Calculated properties

| crystal | case | functional | electronic density of states near the Fermi level (within about 0.2 eV) [states/eV per atom] | largest local spin magnetic moment μ_spin [Bohr magnetons] |
|---|---|---|---|---|
| A15 vanadium-gallium | +5.4% shear strain between [001] and [110] | LDA | 1.726 | 0.000 |